DFT results

underdense amorphous InGaZnO<sub>4</sub> of density 5.53 g/cm³, In atom (bonded to 4 O; to 5 O without the defect; 2.42 Å from the defect) at an O vacancy (charge 0; the missing O was bonded to 1 In, 2 Ga and 1 Zn; nearest metals Ga at 1.7 Å, Zn at 1.8 Å, In at 2.4 Å, Ga at 2.5 Å and Ga at 3.4 Å) by HSE06 on r2SCAN geometries (remark: such values missed their lab check, which had only other elements; a learned potential made the glass) => ¹¹⁵In quadrupolar coupling constant C_Q -179 MHz